## chalcopyrite ZnSiP2
hybrid DFT (HSE06) results
CBM effective mass: 0.33 mₑ
observed: electron mass 0.11 m_e (300 K, Hall effect)